Calculations on tetragonal ordered Sr₀.₂Ca₀.₈Zn [P4/mmm, tetragonal] with DFT-r2SCAN yield a lightness in the CIE L*a*b* color space of 80, a CIELAB a* of -6, a b* value of -1 and a CIELAB chroma C* of 6.
With DFT-r2SCAN, we obtain for rhombohedral MgAgAu₄Zn₂ [R3̄m, rhombohedral] a lightness in the CIE L*a*b* color space of 88, a CIELAB a* of 3, a b* value of -4 and a CIELAB chroma C* of 5.
Calculations on rhombohedral La₈Sb₃AsTe₄ [R3̄m, rhombohedral] with r²SCAN+rVV10 yield a lightness in the CIE L*a*b* color space of 61, a CIELAB a* of -2, a b* value of -3 and a CIELAB chroma C* of 3.
With r²SCAN+rVV10, we obtain for orthorhombic ordered Ba₂.₅Sr₀.₅As₂ [Immm, orthorhombic] a lightness in the CIE L*a*b* color space of 64, a CIELAB a* of -2, a b* value of -2 and a CIELAB chroma C* of 3.
Calculations on NiCu3Zn2 [C2/m] with DFT-r2SCAN yield a lightness in the CIE L*a*b* color space of 85, a CIELAB a* of 0.00, a b* value of 8 and a CIELAB chroma C* of 8.
With DFT-r2SCAN, we obtain for Cu5Ga6 [Immm] a lightness in the CIE L*a*b* color space of 92, a CIELAB a* of -1, a b* value of 0.00 and a CIELAB chroma C* of 1.
With DFT-r2SCAN, we obtain for tetragonal Sr₂Pt₃AgAs₄ [P4̄m2, tetragonal] a lightness in the CIE L*a*b* color space of 72, a CIELAB a* of 8, a b* value of 13 and a CIELAB chroma C* of 15.
Calculations on trigonal VW₄Mo [P3̄m1, trigonal] with DFT-r2SCAN yield a lightness in the CIE L*a*b* color space of 79, a CIELAB a* of 2, a b* value of 1 and a CIELAB chroma C* of 2.
With DFT-r2SCAN, we obtain for tetragonal Ni₉GaSi₂ [P4/mmm, tetragonal] a lightness in the CIE L*a*b* color space of 86, a CIELAB a* of -2, a b* value of 4 and a CIELAB chroma C* of 4.
Calculations on SmZn2 [Imma] with DFT-r2SCAN yield a lightness in the CIE L*a*b* color space of 78, a CIELAB a* of 2, a b* value of 9 and a CIELAB chroma C* of 9.
With DFT-r2SCAN, we obtain for CuGeP2 [I-42d] a lightness in the CIE L*a*b* color space of 50, a CIELAB a* of -1, a b* value of -20 and a CIELAB chroma C* of 20.
With DFT-r2SCAN, we obtain for orthorhombic ZrAgZnIn [Pmmm, orthorhombic] a lightness in the CIE L*a*b* color space of 71, a CIELAB a* of -1, a b* value of -2 and a CIELAB chroma C* of 3.
Calculations on tetragonal LaZrPt [P4/nmm, tetragonal] with DFT-r2SCAN yield a lightness in the CIE L*a*b* color space of 77, a CIELAB a* of 1, a b* value of 1 and a CIELAB chroma C* of 1.
Calculations on tetragonal Pd₂ZnAl₃ [P4/mmm, tetragonal] with DFT-r2SCAN yield a lightness in the CIE L*a*b* color space of 85, a CIELAB a* of -1, a b* value of -1 and a CIELAB chroma C* of 1.
Calculations on cubic Gd₃GaN [Pm3̄m, cubic] with DFT-r2SCAN yield a lightness in the CIE L*a*b* color space of 78, a CIELAB a* of -6, a b* value of 5 and a CIELAB chroma C* of 8.
Calculations on tetragonal Y₃Ru₂Cu [P4/mmm, tetragonal] with DFT-r2SCAN yield a lightness in the CIE L*a*b* color space of 79, a CIELAB a* of -5, a b* value of 12 and a CIELAB chroma C* of 13.
With DFT-r2SCAN, we obtain for orthorhombic Ag₂Zn₃Ga₈ [Cmmm, orthorhombic] a lightness in the CIE L*a*b* color space of 92, a CIELAB a* of 1, a b* value of 1 and a CIELAB chroma C* of 2.
Calculations on Y5P4Te [Immm] with DFT-r2SCAN yield a lightness in the CIE L*a*b* color space of 64, a CIELAB a* of -1, a b* value of -2 and a CIELAB chroma C* of 3.
With DFT-r2SCAN, we obtain for Sc2InSe [R3m] a lightness in the CIE L*a*b* color space of 75, a CIELAB a* of -1, a b* value of 8 and a CIELAB chroma C* of 9.
With DFT-r2SCAN, we obtain for ScHfRuIr [F-43m] a lightness in the CIE L*a*b* color space of 74, a CIELAB a* of 2, a b* value of 7 and a CIELAB chroma C* of 7.
With DFT-r2SCAN, we obtain for Ca3GaSi3 [Imm2] a lightness in the CIE L*a*b* color space of 66, a CIELAB a* of -3, a b* value of -8 and a CIELAB chroma C* of 9.
Calculations on orthorhombic BaCu₂GaAl₂ [Cmcm, orthorhombic] with DFT-r2SCAN yield a lightness in the CIE L*a*b* color space of 81, a CIELAB a* of 1, a b* value of 0.00 and a CIELAB chroma C* of 1.
With DFT-r2SCAN, we obtain for Zn [R-3m] a lightness in the CIE L*a*b* color space of 90, a CIELAB a* of 0.00, a b* value of -6 and a CIELAB chroma C* of 6.
With DFT-r2SCAN, we obtain for tetragonal NbFeRuZn [I4̄m2, tetragonal] a lightness in the CIE L*a*b* color space of 78, a CIELAB a* of 3, a b* value of -2 and a CIELAB chroma C* of 4.
Calculations on rhombohedral Ca₃Ir₇B₂ [R3̄m, rhombohedral] with DFT-r2SCAN yield a lightness in the CIE L*a*b* color space of 86, a CIELAB a* of -1, a b* value of 6 and a CIELAB chroma C* of 6.
Calculations on orthorhombic Nb₂IrB₂ [Immm, orthorhombic] with DFT-r2SCAN yield a lightness in the CIE L*a*b* color space of 79, a CIELAB a* of 1, a b* value of 4 and a CIELAB chroma C* of 4.
Calculations on monoclinic NbTeSe₄ [C2/c, monoclinic] with r²SCAN+rVV10 yield a lightness in the CIE L*a*b* color space of 73, a CIELAB a* of 0.00, a b* value of 4 and a CIELAB chroma C* of 4.
With DFT-r2SCAN, we obtain for DyZn2 [Imma] a lightness in the CIE L*a*b* color space of 78, a CIELAB a* of 1, a b* value of 11 and a CIELAB chroma C* of 11.
Calculations on Cu2Si [Cm] with DFT-r2SCAN yield a lightness in the CIE L*a*b* color space of 85, a CIELAB a* of -2, a b* value of 1 and a CIELAB chroma C* of 2.
With DFT-r2SCAN, we obtain for monoclinic Mg₅Au₂Ga₅ [C2/m, monoclinic] a lightness in the CIE L*a*b* color space of 87, a CIELAB a* of 0.00, a b* value of -1 and a CIELAB chroma C* of 1.
With DFT-r2SCAN, we obtain for monoclinic Pd₂PtAu₈ [C2/m, monoclinic] a lightness in the CIE L*a*b* color space of 80, a CIELAB a* of 1, a b* value of 4 and a CIELAB chroma C* of 4.
Calculations on cubic TiCrRhGa [F4̄3m, cubic] with DFT-r2SCAN yield a lightness in the CIE L*a*b* color space of 77, a CIELAB a* of 2, a b* value of 2 and a CIELAB chroma C* of 2.